m-zirconium dioxide, complex formed by Al replacing Zr and N replacing O, charge -1, spin 1/2, on the O site with 3 Zr at a mean 2.09 Å, about C1 symmetry, nucleus: O with 3 Zr at 2.04 to 2.17 Å, 2.98 Å from the atom with the most spin / HSE06 (remark: this charge is never the stable one) / Fermi contact hyperfine coupling a_iso of ¹⁷O: -4.95 MHz / ¹⁷O anisotropic HFCC A_aniso (A∥ = A_iso + 2A_aniso): -3.50 MHz / CQ(¹⁷O): -0.59 MHz / η_EFG: 0.53 / atomic spin population (Voronoi partitioning): 0.021 electrons / s-orbital spin population in the atom's PAW sphere: 0.001 electrons
gaseous Fe(PF3), name: (trifluorophosphine)iron / binary-encounter-Bethe (BEB) theory on Hartree-Fock orbitals with an ωB97M-V threshold (remark: not checked against measurements; a ground state's spin is unsure) / Maxwellian electron-impact ionization rate coefficient at Te = 2 eV: 1.2e-15 m³/s / Maxwellian electron-impact ionization rate coefficient at Te = 3 eV: 5e-15 m³/s